Simulation summary

We ran vdW-DF-cx+U on a (001)-oriented slab of La<sub>5</sub>P<sub>4</sub>As (film thickness ~11 Å, {110}-oriented with respect to the parent cubic axes, Ce in place of the outermost La) and found that its work function is 3.5 eV.
When ZrAuIn(10-10) (space group P-62m) (film 6.2 angstroms in thickness) is calculated with hybrid DFT (HSE06), the work function is 4.0 eV.